First-principles data

Compound, Case, Method, Remark, Thermochemical threshold Eth(0 K) [eV]
gas-phase dissociative electron attachment e⁻ + Hf(vinyl)(OMe)3 → Hf(OMe)3 + C2H3⁻, -, B2GP-PLYP-D3(BJ)//ωB97X-D3(BJ), not checked against measurements, 3.17
the gas-phase ion-pair formation e⁻ + Ir(allyl) → Ir⁻ + allyl⁺ + e⁻, -, B2GP-PLYP-D3(BJ)//ωB97X-D3(BJ), "not checked against measurements; includes a large, rough spin-orbit shift", 9.83
gas-phase DEA reaction SiH2I + e⁻ → SiHI + H⁻, -, CCSD(T)//ωB97X-D3(BJ), not checked against measurements, 1.77
gas-phase dissociative electron attachment e⁻ + AlMe2(SH) → AlMe(SH) + CH3⁻, -, ωB97M-V//ωB97X-D3(BJ), not checked against measurements, 3.56
electron-attachment-induced fragmentation of vapor-phase IF5 into IF4⁻ and neutral F, -, PBE0-D3(BJ)//ωB97X-D3(BJ), not checked against measurements, -1.05
gas-phase dissociative electron attachment e⁻ + SiMeI3 → SiMeI2⁻ + I, -, PBE0-D3(BJ)//ωB97X-D3(BJ), not checked against measurements, 0.55
Cl⁻ + SiBr⁺ ion-pair channel of gas-phase SiClBr under electron impact, -, B2GP-PLYP-D3(BJ)//ωB97X-D3(BJ), not checked against measurements, 8.05
gas-phase ion-pair formation e⁻ + SiCpMe3 → SiCpMe2⁺ + CH3⁻ + e⁻, -, PBE0-D3(BJ)//ωB97X-D3(BJ), not checked against measurements, 9.31
gas-phase dissociative ionization e⁻ + LaMe → La⁺ + CH3 + 2 e⁻, -, r2SCAN-D4//ωB97X-D3(BJ), not checked against measurements; an atom's spin-orbit lowering may be too small, 8.00
electron-attachment-induced fragmentation of vapor-phase BCl2(O2CH) into BCl(O2CH)⁻ and neutral Cl, -, CCSD(T)//ωB97X-D3(BJ), not checked against measurements, 3.05
the gas-phase ion-pair formation e⁻ + Mo(CO)5(PH3) → Mo(CO)5⁻ + PH3⁺ + e⁻, -, PBE0-D3(BJ)//ωB97X-D3(BJ), not checked against measurements, 9.20
gas-phase dissociative electron attachment e⁻ + n-Si4H10 → SiH3SiH2SiH2⁻ + SiH3, parent molecule: tetrasilane, ωB97M-V//ωB97X-D3(BJ), not checked against measurements, 1.14
gas-phase dissociative ionization e⁻ + SnHEt3 → SnEt3 + H⁺ + 2 e⁻, -, PBE0-D3(BJ)//ωB97X-D3(BJ), not checked against measurements, 16.72
the gas-phase ion-pair formation e⁻ + IrF2(OH) → IrF2⁺ + OH⁻ + e⁻, -, r2SCAN-D4//ωB97X-D3(BJ), not checked against measurements, 11.57
the gas-phase dissociative electron attachment e⁻ + Te(NMe2)(OH) → Te(NMe2)⁻ + OH, -, ωB97M-V//ωB97X-D3(BJ), not checked against measurements, 1.10
the gas-phase ion-pair formation e⁻ + HfCl(NH2)3 → Hf(NH2)3⁺ + Cl⁻ + e⁻, -, CCSD(T)//ωB97X-D3(BJ), not checked against measurements, 7.80
"gas-phase electron–NbFCl collision process yielding the NbCl⁺ fragment ion, a neutral F atom and 2 free electrons", -, r2SCAN-D4//ωB97X-D3(BJ), not checked against measurements, 13.72
gas-phase dissociative electron attachment e⁻ + TiMeF2 → TiMeF⁻ + F, -, B2GP-PLYP-D3(BJ)//ωB97X-D3(BJ), not checked against measurements; spin-contaminated, 5.87
the gas-phase dissociative electron attachment e⁻ + AlH2(NEt2) → AlH2 + NEt2⁻, -, CCSD(T)//ωB97X-D3(BJ), not checked against measurements, 3.35
gas-phase dissociative ionization e⁻ + SiCl(OMe) → Si(OMe) + Cl⁺ + 2 e⁻, -, B2GP-PLYP-D3(BJ)//ωB97X-D3(BJ), not checked against measurements, 17.48
gas-phase dissociative electron attachment e⁻ + IrCp(CO)(py) → Ir(CO)(py) + Cp⁻, py: pyridine, ωB97M-V//ωB97X-D3(BJ), not checked against measurements, 1.29
the gas-phase dissociative ionization e⁻ + TaCl5(PMe3) → TaCl4(PMe3)⁺ + Cl + 2 e⁻, -, PBE0-D3(BJ)//ωB97X-D3(BJ), not checked against measurements, 10.09
reaction LaCl3(AsH3)(g) + e⁻ → LaCl3(g) + AsH3⁺(g) + 2e⁻, -, ωB97M-V//ωB97X-D3(BJ), not checked against measurements, 10.27
the gas-phase dissociative ionization e⁻ + RhCp(cod) → Rh(cod)⁺ + Cp + 2 e⁻, "cod: 1,5-cyclooctadiene", B2GP-PLYP-D3(BJ)//ωB97X-D3(BJ), not checked against measurements, 10.25